First-principles data

Crystal & Space group & Case & Functional & Remark & Result & experiment \\
\hline
YSc2N3 & Pmmn & - & PBEsol & - & formation energy from the elements -1.9 eV atom⁻¹ & - \\
chalcopyrite InGaSb$_{2}$ & - & (110) facet, slab thickness = 13.4 Å & HSE03 & - & theoretical direct band gap 1.005 eV & bulk Ga0.5In0.5Sb (alloy, F-43m): band gap = 0.34 eV \\
Rb$_{3}$CrH$_{6}$ & Fm-3m, cubic & - & SevenNet-0 (machine-learned potential) & - & atomic volume 18 Å3/atom & - \\
ScHfAu$_{4}$ & C2/m, monoclinic & (010) facet, slab thickness = 8.8 Å & PBEsol & - & surface formation energy 2.0 J/m^2 & - \\
CsYZnTe3 & Cmcm & - & N12-SX & - & theoretical largest eigenvalue gap in the neighborhood of the Fermi level 2.202 eV; theoretical energy of the lowest unoccupied state relative to the highest occupied state 2.202 eV & - \\
Pt$_{2}$CuGa & I4/mmm, tetragonal & neutral gallium on the copper site, relative to the pure elements, supercell of 32 atoms & r2SCAN & - & formation energy E$_{f}$ -0.4 eV & - \\
Mg$_{3}$BN$_{3}$ (magnesium boron nitride) & P4/mmm, tetragonal & neutral magnesium monovacancy (5-fold site), periodic cell with 56 atoms & PBEsol & doubtful: the moment doesn't fit the electron count, so bands are partly filled on this k-mesh & total magnetization of the cell 0.629 μ_B; largest single-site spin moment (m$_{max}$) 0.090 μ_B & - \\
ZrPd2Sb & P63/mmc & - & HSE06 & - & average DOS within approximately ±0.4 eV of the Fermi level 0.431 states/eV per atom & - \\